Within LDA + Landauer transport, the Ru-containing symmetric tilt CSL boundary Σ13 (510)[001] in fcc-Cu (dopant on Cu site, 3.07 dopant atoms/nm²) (remark: the same calculation in r2SCAN missed its lab check on pure metals' clean boundaries; what a magnetic solute adds depends strongly on the functional; the functionals differ on the solute's moment; may not be converged; its magnetic state is unsure) is found to have a specific resistance of one spin channel alone (spin up) of 0.872 fΩ m² and a specific resistance of one spin channel alone (spin down) of 0.872 fΩ m².